DFT results

With r2SCAN+rVV10, we obtain for a free-standing (110) film of 6 cation layers cut from rutile (P42/mnm) GeO2 (2×1 cell, bare, doped with 2 Sc for Ge and 1 O vacancy per 36 Å² cell, dopants in the outermost cation layer) (remark: this method missed its lab check) a segregation energy from the film's middle (negative if favorable) of -1.435 eV per Sc.